Computed values

* dried a-SiO2 slab with a free OH coverage of 1.4 nm⁻² and strained Si exposed at the surface, O atom (in CO2; bonded to C, and to Si of the surface) of reacted CO2 (inserted into a surface Si-O bond), adsorbed at a surface density of 0.69 × 10¹⁴ per cm²: HSE06 ΔSCF on r2SCAN+rVV10 geometries (remark: its lab check passed, but had no case like this; one small patch, and a learned potential made the glass; the surface is metastable, as it has a lower form; other products may be lower) EB(O 1s) (adsorbate-free surface E_vac = 0, calibrated to one experimental line) 539.01 eV, EB(O 1s) − EB(substrate O 1s) 0.85 eV
* hydroxylated monoclinic HfO2(-111), with 2.3 terminal OH and 2.3 bridging OH per nm², surface O atom (bonded to Hf, and to Ti of the adsorbate; accepting an H bond from O; 0.1 Å above the adsorbate-free surface's top heavy atom) beside the adsorbed product of the step O-H* + TiCl4 → O-TiCl3* + HCl, coverage 0.76 per nm²: PBEsol ΔSCF on r2SCAN+rVV10 geometries (remark: its lab check passed, but had no case like this; the product may have lower forms) EB(O 1s) (adsorbate-free surface E_vac = 0, calibrated to one experimental line) 535.54 eV, EB(O 1s) − EB(substrate O 1s) 0.19 eV